First-principles data

Crystal & Symmetry & Case & Functional & Remark & Result \\
\hline
β-Si$_{3}$N$_{4}$(0001) with 6.0 surface NH$_{2}$ and 6.0 surface NH species per square nanometre & - & reaction N-H* + Si(nPr)Cl3 → N-Si(nPr)Cl2* + HCl (first ligand exchange), 1.50 nm² cell & rev-vdW-DF2//r2SCAN+rVV10 & r2SCAN+rVV10 missed its lab check on barriers & activation barrier from the adsorbed state 0.53 eV; ΔE$_{TS}$ with reactants at infinite separation as reference 0.05 eV \\
free-standing 2H-MoSe$_{2}$ monolayer with an adsorbed W atom & - & - & rev-vdW-DF2 & - & stable charge state at midgap Fermi level 0.00 e \\
Al(N(CH3)2)2Cp adsorbed on Al-terminated Al3Ti(110) & - & - & rev-vdW-DF2 & this method missed its lab check on binding energies & adsorption Gibbs free energy ΔG$_{ads}$(T, p) at T = 200 °C and p = 10 Pa, harmonic approximation -1.03 eV; adsorption Gibbs free energy ΔG$_{ads}$(T, p) at T = 300 °C and p = 10 Pa, harmonic approximation -0.69 eV; adsorption Gibbs free energy ΔG$_{ads}$(T, p) at T = 400 °C and p = 10 Pa, harmonic approximation -0.35 eV \\
aqueous half-reaction [RuF(OH)(H2O)4]²⁺ + e⁻ ⇌ [RuF(OH)(H2O)4]⁺ & - & - & PBE0-D3(BJ)/SMD//B3LYP-D4 with 12 explicit outer waters & the method's mean absolute error on like measurements is 0.19 V & standard potential E° vs. SHE 1.00 V \\
a-SiO$_{2}$ (4.1 Si-CH$_{3}$/nm²) & - & C atom (in C11H20O2; bonded to 3 H and C; one of 6 alike) of reacted 2,2,6,6-tetramethyl-3,5-heptanedione (enol) (turned into C12H23O2 (with CH3 from the slab, on Si)), coverage 0.34 per nm² & PBEsol ΔSCF on r2SCAN+rVV10 geometries & not checked against measurements; one small patch, and a learned potential made the glass; other products may be lower & core-level C 1s binding-energy shift (relative to C bonded to 3 H and C in gaseous Hthd, 1.54 Å from its heavy neighbour) -1.12 eV \\
F–Cs pair (neutral atoms, isolated) & - & lowest electronic state found, classical scattering by the repulsive part of the potential, by centre-of-mass energy & scalar-relativistic CCSD(T) & not checked against measurements & elastic momentum-transfer cross section Q$_{m}$ at 100 eV 3.29 Å²; elastic momentum-transfer cross section Q$_{m}$ at 300 eV 2.05 Å²; elastic momentum-transfer cross section Q$_{m}$ at 1000 eV 1.00 Å²; elastic momentum-transfer cross section Q$_{m}$ at 3000 eV 0.464 Å² \\
α-Al$_{2}$O$_{3}$ & - & vacancy-hydrogen pair (V$_{Al}$–H$_{i}$), in its lowest form at each charge & HSE & not checked against measurements & ε(-1/-2) − E$_{v}$ 1.76 eV; pressure coefficient of the (-1/-2) transition level relative to the valence band maximum 4 meV/GPa; pressure coefficient of the (-1/-2) transition level relative to the conduction band, as depth below the CBM 47 meV/GPa \\
fluorinated (110) surface of rutile SnO$_{2}$ bearing 9.3 F atoms per nm² & - & reaction Sn(acac)* + F* + Sn(acac)2(g) → Sn(acac)2* + SnF(acac)(g) at a top Sn atom (originally bonded to 5 O and 1 F), 1.29 nm² cell & rev-vdW-DF2//r2SCAN+rVV10 & not checked against measurements; a state may be metastable; sensitive to the slab's thickness & ΔE$_{uptake}$ of the ligand 0.82 eV \\
second transition state in the aqueous cleavage of the Si-Si bond of SiH(SiH3)(OH)-SiH3 (a cluster model of silicon) by HF2⁻ & - & 3 further explicit waters, etchant at 1 mol/L, associative path; at this point: Si-Si breaks & ωB97M-V/SMD//B3LYP-D4 & - & bond order (Wiberg) of the Si–Si linkage to the departing fragment 0.27; q$_{IAO}$(central Si) 1.18 e; leaving-silicon IAO charge -0.20 e \\
bare Cu(111) & - & Si atom (in H2ISi; bonded to 2 H and I, and to 3 Cu of the surface) of reacted SiH2I2 (split into H2ISi (on Cu) and I (on Cu)), coverage 1.14 per nm² & RPBE ΔSCF on r2SCAN+rVV10 geometries & not checked against measurements; other products may be lower & Si 2p3/2 core-electron binding energy shift (ΔCEBE) from Si attached to 2 H and 2 I in an isolated SiH$_{2}$I$_{2}$ molecule after adding the work function of the surface without adsorbate -3.30 eV \\
one Ag atom on defect-free freestanding single-layer 1H-WS$_{2}$ & - & - & r2SCAN+rVV10 & not checked against measurements & energy barrier for passing through the monolayer from the landing site 7.30 eV \\
amorphous InGaZnO4 & - & O atom (bonded to 1 In, 1 Ga and 2 Zn; to 1 In, 2 Ga and 1 Zn without the defect; 3.55 Å from the defect) at interstitial H (charge +1; as a hydroxyl; nearest metals Ga at 2.5 Å, In at 2.6 Å, In at 2.7 Å, In at 2.9 Å and Ga at 2.9 Å) & r²SCAN & not checked against measurements; a learned potential made the glass; includes a lasting rearrangement of the glass; without the cell's charged background, about 0.2 eV higher per unit of positive charge; with the core hole its sign may differ & initial-state contribution to the O 1s binding energy shift from the average over O atoms in the defect-free film -0.32 eV; ΔE$_{B}$(O 1s, initial state) with respect to the same site in the defect-free cell -0.08 eV \\
monoclinic ZrO2 & P21/c & interstitial Si & r2SCAN with HSE06 band edges & a lower state may be missing; the host's gap may be too narrow & ε(+2/0) − E$_{v}$ 4.42 eV; E$_{c}$ − ε(+2/0) 0.79 eV \\
Ge(001) surface with a 2×1 surface unit cell and H termination & - & reaction H(g) + H* → H2(g) (abstraction by a radical) at a surface Ge atom, 2.56 nm² cell & r2SCAN+rVV10 & not checked against measurements & energy of reaction between isolated reactants and isolated products -1.49 eV; reaction energy excluding product desorption (separated reactants to adsorbed products) -1.51 eV; desorption energy of the volatile product 0.02 eV \\
the reaction Si(CH3)3* → Si(CH3)2* + CH3* on W(110) & - & - & harmonic transition-state theory on RPBE//rev-vdW-DF2 & - & log₁₀ of the forward rate constant k$_{f}$ (s⁻¹) at 200 °C 8.0; log₁₀ of the forward rate constant k$_{f}$ (s⁻¹) at 300 °C 8.9; log₁₀ of the forward rate constant k$_{f}$ (s⁻¹) at 400 °C 9.5; 300 °C reverse rate constant per site at unit coverages, log10(k/s⁻¹) 4.1 \\
Pt2Al3 & P-3m1 & randomly placed Pt vacancies, 6.0 per 100 lattice sites, or 15% of the Pt sites & LDA on PBEsol geometries & - & electronic density of states at the Fermi energy, N(E$_{F}$) 0.21 states/(eV atom) \\
otherwise H-covered Si(110) & - & band of the rock of SiH3 bonded to Si (mixed with the motion of the slab's own bonds; 2 modes per cell) at the reacting site after the step SiH3Cl(g) → SiH3* + Cl* (at two bonded surface atoms (bare Si and bare Si)), 1.3 nm² cell & GGA-PBEsol & not checked against measurements; the product may have lower forms; rough, from few k-points & per-cell infrared absorption intensity summed over x and y in the surface plane 36 km/mol \\
N occupying the oxygen site in amorphous 2:1:3 In-Ga-Zn oxide & - & at an O site originally bonded to In at 2.10 Å, In at 2.10 Å, Zn at 2.17 Å, In at 2.26 Å, Fermi level at the conduction band minimum, against ½N2 and ½O2 & DD-PBE0 & a learned potential made the glass; not checked against measurements, and a related check on crystals missed; one site in one model & formation energy at charge +1 5.66 eV; formation energy at charge -1 3.99 eV \\
an interstitial N2 molecule in amorphous In-Ga-Zn oxide (In:Ga:Zn = 2:1:1) & - & at a site beside a void where it rests at charge 0 as an N2 molecule, with N bonded to In at 2.53 Å, and N bonded to Zn at 2.36 Å, In at 2.61 Å, Fermi level at the conduction band minimum, against N2 gas & HSE & a learned potential made the glass; not checked against measurements; without dispersion; one site in one model & formation energy at charge 0 1.63 eV \\
clean CoSi$_{2}$(111) with the surface stacking sequence Si/Co/Si & - & Si atom (bonded to 2 H and 2 N, and to Co of the surface) of intact adsorbed SiH2(NMe2)2, coverage 0.91 per nm² & PBEsol ΔSCF on r2SCAN+rVV10 geometries & its lab check passed, but had no case like this; partly dissociated, with a bond stretched by over 18% & Si 2p3/2 binding energy (referenced to the Fermi level, calibrated to one measured line) 99.96 eV; E$_{B}$(Si 2p3/2) − E$_{B}$(substrate Si 2p3/2) 0.39 eV \\
gas-phase ion-pair formation e⁻ + MoCl2(PMe3) → MoCl2⁻ + PMe3⁺ + e⁻ & - & - & PBE0-D3(BJ)//ωB97X-D3(BJ) & not checked against measurements & thermochemical threshold E$_{th}$(0 K) 7.10 eV \\
3C-SiC & - & boron incorporated on the carbon sublattice (B$_{C}$), 3C polytype, charge +1, spin 1, about C3v symmetry, nucleus: C with 4 Si at 1.87 to 1.89 Å, 3.08 Å from the atom with the most spin, mean of 3 alike & DD-PBE0 on HSE06 geometries & the ground state is unsure & isotropic ¹³C hyperfine coupling constant 1.10 MHz; ¹³C anisotropic hyperfine parameter b (A∥ = a + 2b) 1.65 MHz; Voronoi spin population of the atom 0.029 electrons \\
reaction Ta(CH3O)5(g) + 2 SiH2I2(g) → TaSi2(s) + 5 CO(g) + 15/2 H2(g) + 4 HI(g) & - & - & ωB97M-V with measured sublimation enthalpies and rev-vdW-DF2's formation energy of the solid & this method missed its lab check & change in enthalpy on reaction, ΔH, at 298 K 9.57 eV \\
amorphous indium gallium zinc oxide with an atomic ratio of In:Ga:Zn = 3:1:1 & - & O atom (of a hydroxyl; neighbours Ga at 2.15 Å (which has 5 O), In at 2.16 Å (5 O); H at 0.967 Å; 0.97 Å from the defect) at interstitial H (charge +1; as a hydroxyl; nearest metals Ga at 2.6 Å, In at 2.6 Å, In at 2.6 Å, In at 3.0 Å and Zn at 3.2 Å) & r²SCAN & such values missed their lab check; a learned potential made the glass & electric quadrupole coupling constant C_Q of the O-17 nucleus -6.78 MHz; quadrupolar asymmetry parameter η$_{Q}$ 0.46 \\
dissociative attachment of a free electron to ReO$_{3}$Cl (gas phase, products ReO$_{2}$Cl⁻ and O) & - & - & ωB97M-V//ωB97X-D3(BJ) & not checked against measurements; unsure, as CCSD(T) disagrees & thermochemical threshold E$_{th}$(0 K) 3.14 eV \\
the gas-phase dissociative electron attachment e⁻ + SbHMe → SbH⁻ + CH3 & - & - & CCSD(T)//ωB97X-D3(BJ) & not checked against measurements & thermochemical threshold E$_{th}$(0 K) 0.92 eV \\
tetragonal polymorph of HfO$_{2}$ (P42/nmc) & - & clamped to the polar phase's (101) plane at +1% biaxial strain, in its own lowest orientation & r2SCAN+rVV10 & - & Hf effective coordination number 6.5; average bond distance of Hf to its bonded neighbors 2.138 angstrom; O effective coordination number 3.3; average bond distance of O to its bonded neighbors 2.138 angstrom \\
Co substituting for Al at the Σ5 (310)[001] symmetric tilt grain boundary in CsCl-type NiAl & - & 1.29 solute atoms per nm² & LDA & - & μ(Co solute) 0.95 Bohr magnetons \\
the reaction SiClF2* → SiClF* + F* on Si-terminated NbSi2(10-12) & - & - & optB88-vdW//rev-vdW-DF2 & the same calculation in rev-vdW-DF2 missed its lab check & transition-state energy relative to the adsorbed reactant 0.27 eV \\
an SnS-type monolayer of GeS & - & at -2% biaxial strain, relaxed from a polar start & r2SCAN+rVV10 & not checked against measurements & Γ-point valence band edge referenced to the upper vacuum level -5.258 eV; vacuum-aligned CBM at the Gamma point (top-side vacuum reference) -3.496 eV \\
H-transfer step from adsorbed CH$_{3}$NHC to the Rh(111) surface, CH$_{3}$NHC* → CH$_{3}$NC* + H* & - & - & optB88-vdW//rev-vdW-DF2 & the same calculation in rev-vdW-DF2 missed its lab check & transition-state energy relative to the adsorbed reactant 1.34 eV \\
Ag–Os pair (neutral atoms, isolated) & - & lowest electronic state found, classical scattering by the repulsive part of the potential, by centre-of-mass energy & scalar-relativistic PBE0 & not checked against measurements & elastic momentum-transfer cross section Q$_{m}$ at 100 eV 5.20 Å²; elastic momentum-transfer cross section Q$_{m}$ at 300 eV 3.42 Å²; elastic momentum-transfer cross section Q$_{m}$ at 1000 eV 2.03 Å²; elastic momentum-transfer cross section Q$_{m}$ at 3000 eV 1.15 Å² \\